First-principles data

When Ga_Ge in chalcopyrite BeGeAs2 is calculated with derived from HSE06, and from a hydrogen-like model (on r2SCAN's band mass), and from the study of a defect (r2SCAN, against HSE06's band edges), the formation energy of ionised Ga at the valence-band top is 0.45 eV.